Simulation summary

the gas-phase dissociative ionization e⁻ + HfCp2(NH2)2 → HfCp(NH2)2⁺ + Cp + 2 e⁻ was studied in B2GP-PLYP-D3(BJ)//ωB97X-D3(BJ) (remark: not checked against measurements), where its thermochemical threshold energy at 0 K equals 9.64 eV.
the reaction GeCl3(NC4H8)(g) + e⁻ → GeCl2(NC4H8)⁺(g) + Cl(g) + 2e⁻ (ligand: pyrrolidino) was studied in ωB97M-V//ωB97X-D3(BJ) (remark: not checked against measurements), where its thermochemical threshold energy at 0 K equals 11.01 eV.
Within r²SCAN-D4//ωB97X-D3(BJ), the capture of a free electron by vapor-phase InH3(C2H4) with dissociation to InH3⁻ + C2H4 (remark: not checked against measurements) is found to have a thermochemical threshold energy at 0 K of -0.29 eV.
the gas-phase dissociative ionization e⁻ + GaF3(SMe2) → GaF2(SMe2) + F⁺ + 2 e⁻ was studied in B2GP-PLYP-D3(BJ)//ωB97X-D3(BJ) (remark: not checked against measurements), where its thermochemical threshold energy at 0 K equals 22.92 eV.